* SiH adsorbed on the Mo(110) surface precovered with 7.1 × 10^14 SiCl/cm², 1.12 nm² cell: optB88-vdW//rev-vdW-DF2 (remark: the same calculation in rev-vdW-DF2 missed its lab check on clean surfaces) formation energy w.r.t. SiH4(g) + H2(g) -0.59 eV, ΔE_ads relative to the clean surface (positive = weaker adsorption) 0.80 eV
* SiBrI adsorbed on Si-terminated TiSi(210) (axes b < c < a): r2SCAN+rVV10//rev-vdW-DF2 (remark: the same calculation in rev-vdW-DF2 missed its lab check) formation energy relative to HBr(g), SiH4(g), HI(g) and H2(g) -2.87 eV
* CH2CHCHC adsorbed on Al-terminated Al3Ti(110): RPBE//rev-vdW-DF2 (remark: the same calculation in rev-vdW-DF2 missed its lab check) formation energy w.r.t. CH4(g) + H2(g) 5.60 eV
* CH3C(CH)C(CH2)CH2 adspecies on the Al termination of RuAl(100): r2SCAN+rVV10//rev-vdW-DF2 (remark: the same calculation in rev-vdW-DF2 missed its lab check) formation energy w.r.t. CH4(g) + H2(g) 5.95 eV
* F_O defect in a-In-Ga-Zn-O with a cation ratio of In:Ga:Zn = 1:2:1, at an O site originally bonded to Ga at 1.83 Å, Zn at 1.91 Å, Ga at 1.97 Å, Fermi level at the conduction band minimum, against ½F2 and ½O2: DD-PBE0 (remark: a learned potential made the glass; not checked against measurements; one site in one model; may include the glass's own relaxation; the ion has left its site, so it's more like an interstitial near a neutral vacancy) defect formation energy, q = -1 -0.05 eV
* an N vacancy near the interface of Si3N4 on the polar faces of GaN, 1.4 Å into the GaN from interface 1, the Ga face, (0001), of GaN against Si3N4, at a site bonded to 4 Ga, Fermi level at the VBM of GaN, against N2 molecules: HISS (remark: one site in one model; not checked against measurements) formation energy (q = +3) -0.88 eV, formation energy (q = +2) 0.06 eV, formation energy (q = +1) 0.85 eV, formation energy (q = 0) 4.39 eV, formation energy (q = -1) 8.11 eV
* chlorine interstitial defect in a-In-Zn-O, In/Zn = 1/2, at a site where it rests at charge -1 as a chloride ion, with Cl bonded to Zn at 2.47 Å, Zn at 2.50 Å, Zn at 2.61 Å, In at 2.65 Å, Fermi level at the conduction band minimum, against ½Cl2: HSE06 (remark: a learned potential made the glass; not checked against measurements; one site in one model) defect formation energy, q = -1 -1.01 eV
* O interstitial in amorphous In-Ga-Zn-O (In:Ga:Zn = 2:1:2), at a site where it rests at charge 0 as a peroxide ion, with O bonded to Zn at 1.95 Å, In at 2.14 Å, and O bonded to In at 2.17 Å, In at 2.34 Å, Fermi level at the conduction band minimum, against ½O2: HISS (remark: a learned potential made the glass; not checked against measurements, and a related check on crystals missed; a single hole may be bound too weakly; one site in one model) defect formation energy, q = -1 0.34 eV